Computed values

Formula	System	Functional	Remark	Molecular ΔE_ads (negative for binding) [eV]
clean (100) facet of Cu	aniline adsorbed, 1.01 nm² of surface per supercell	RPBE//r2SCAN+rVV10	not checked against measurements	0.77